Calculated properties

- MgSc3In (space group Cmcm), (001) surface, 9.3 Å film: LDA (VWN) (remark: doubtful: it includes the strain energy of another functional's geometry) surface energy 1.27 J/m2
- Nb-W-Mo compound Nb5WMo4 (space group #123), (1 0 1) face, 12.5 Å thick film: BEEF-vdW work function 3.84 eV